DFT results

According to r2SCAN on HSE06 geometries, a substitutional antimony impurity at the gallium site (Sb_Ga) in 3C-GaP (charge -1, spin 1/2, about C3v symmetry, nucleus: P with 4 Ga at 2.36 to 2.37 Å, 6.65 Å from the atom with the most spin, mean of 3 alike) (remark: the isotropic part lacks core polarization) has a ³¹P isotropic hyperfine interaction a_iso of 33.2 MHz and a dipolar ³¹P hyperfine coupling T (A∥ = A_iso + 2T) of 2.13 MHz.
At the DD-PBE0 on HSE06 geometries level, a defect pair of a nitrogen-on-boron antisite defect and a substitutional aluminum impurity at the boron site (N_B–Al_B) in h-BN (space group P6₃/mmc, no. 194) (at the measured lattice, charge +1, spin 1/2, about C1 symmetry, nucleus: N with 1 N at 1.34 Å, 1 B at 1.46 Å and 1 Al at 1.80 Å, 1.34 Å from the atom with the most spin) shows an isotropic hyperfine parameter A_iso of ¹⁴N of 4.12 MHz, a ¹⁴N anisotropic hyperfine constant b (A∥ = a + 2b) of 8.20 MHz, a quadrupolar coupling constant C_Q for nitrogen-14 of 5.43 MHz and an integrated spin magnetization in the atom's Voronoi volume of 0.146 electrons.
At the DFT (r2SCAN) level, Mg diffusion along the coincidence interface of Cu(111) with C-terminated 3C-SiC(-1-1-1) (matched at 13:9 surface cells, rotated by 13.9°, SiC strained by -1.4% and -1.4%) (remark: this method missed its lab check; an idealized interface) shows a migration energy of the substitutional magnesium–copper vacancy complex along [1̄01] of 0.98 eV and a migration energy of the substitutional magnesium–copper vacancy complex along [12̄1] of 0.98 eV.
According to DFT (r2SCAN), an O vacancy near the interface of Hf0.5Zr0.5O2/SiO2 on Si(001) (4.6 Å into the amorphous Hf0.5Zr0.5O2 from interface 2, the first interface of SiO2 with Hf0.5Zr0.5O2, at a site bonded to 2 Hf + 1 Zr) (remark: one site in one model; one charge is only metastable; the glass itself may hold the carrier; a nearby site is lower; a lower state of another sort isn't counted; not converged with the cell's size; a lower structure may be missing; the same calculation in HSE06 missed its lab check) has a defect level (+2/0) above E_V of silicon of 0.97 eV.